Computed values

1. TaNb2Ni2Al7 in Cm: MACE-MPA-0 (machine-learned potential) (remark: without LO-TO splitting) highest phonon wavenumber at q = 0 (without LO–TO splitting) 368 cm-1
2. Ca2SnTe3 in P-3m1: GGA-PBEsol (remark: without LO-TO splitting) highest phonon wavenumber at q = 0 (without LO–TO splitting) 214 cm-1
3. TaPd in Pm-3m: GGA-PBEsol (remark: without LO-TO splitting) highest phonon wavenumber at q = 0 (without LO–TO splitting) 94 cm-1
4. La3AuO6 in No. 10: SevenNet-0+D3(BJ) (machine-learned potential) (remark: without LO-TO splitting) highest phonon wavenumber at q = 0 (without LO–TO splitting) 578 cm-1
5. C10H8N2Te2 in No. 14: rVV10 (remark: without LO-TO splitting) highest phonon wavenumber at q = 0 (without LO–TO splitting) 3077 cm-1
6. TiFe2Al in No. 123, -2.25% biaxial strain parallel to (100), zero out-of-plane strain: GGA-PBEsol (remark: without LO-TO splitting) highest phonon wavenumber at q = 0 (without LO–TO splitting) 407 cm-1
7. Rb2SrF2I2 in No. 139: GGA-PBEsol (remark: without LO-TO splitting) highest phonon wavenumber at q = 0 (without LO–TO splitting) 283 cm-1
8. V2Al in No. 63: GGA-PBEsol (remark: without LO-TO splitting) highest phonon wavenumber at q = 0 (without LO–TO splitting) 390 cm-1
9. Y3Au2Mg3 in No. 189: PET-OMat-S (machine-learned potential) (remark: without LO-TO splitting) highest phonon wavenumber at q = 0 (without LO–TO splitting) 224 cm-1
10. Ba2SrBr6 in No. 189: vdW-DF3-opt2 (remark: without LO-TO splitting) highest phonon wavenumber at q = 0 (without LO–TO splitting) 146 cm-1
11. hexagonal close-packed nickel: GGA-PBEsol (remark: without LO-TO splitting) highest phonon wavenumber at q = 0 (without LO–TO splitting) 305 cm-1
12. Ta7Ni in Im-3m: PET-OMat-S (machine-learned potential) (remark: without LO-TO splitting) highest phonon wavenumber at q = 0 (without LO–TO splitting) 176 cm-1
13. B4NPAs2 in No. 115: GFN1-xTB (tight binding) (remark: without LO-TO splitting) highest phonon wavenumber at q = 0 (without LO–TO splitting) 832 cm-1
14. Mn3Si2 in R-3m: GGA-PBEsol (remark: without LO-TO splitting) highest phonon wavenumber at q = 0 (without LO–TO splitting) 472 cm-1
15. CsCuAs in No. 12: PET-OMAD-S (machine-learned potential) (remark: without LO-TO splitting) highest phonon wavenumber at q = 0 (without LO–TO splitting) 308 cm-1
16. ErP (erbium monophosphide) in No. 194: PET-OMat-S (machine-learned potential) (remark: without LO-TO splitting) highest phonon wavenumber at q = 0 (without LO–TO splitting) 314 cm-1
17. TlRuCrO6 in No. 149: SevenNet-0 (machine-learned potential) (remark: without LO-TO splitting) highest phonon wavenumber at q = 0 (without LO–TO splitting) 559 cm-1
18. Pt4AuCu5 in No. 123: PET-OMat-S (machine-learned potential) (remark: without LO-TO splitting) highest phonon wavenumber at q = 0 (without LO–TO splitting) 219 cm-1
19. CaCdOS in No. 186: PBEsol+D3(BJ) (remark: without LO-TO splitting) highest phonon wavenumber at q = 0 (without LO–TO splitting) 561 cm-1
20. FeRh4ZnSn2 in No. 123: GGA-PBEsol (remark: not the ground state; without LO-TO splitting) highest phonon wavenumber at q = 0 (without LO–TO splitting) 231 cm-1
21. Pb2CdSnS4 in No. 166: SevenNet-l3i5 (machine-learned potential) (remark: without LO-TO splitting) highest phonon wavenumber at q = 0 (without LO–TO splitting) 251 cm-1
22. PbSi7C2 in No. 8: PET-OMat-S (machine-learned potential) (remark: without LO-TO splitting) highest phonon wavenumber at q = 0 (without LO–TO splitting) 743 cm-1
23. CuGa2Te4 in No. 111: GGA-PBEsol (remark: without LO-TO splitting) highest phonon wavenumber at q = 0 (without LO–TO splitting) 227 cm-1
24. ZnSnHg4S2Se4 in Cm: PET-OMat-S (machine-learned potential) (remark: without LO-TO splitting) highest phonon wavenumber at q = 0 (without LO–TO splitting) 273 cm-1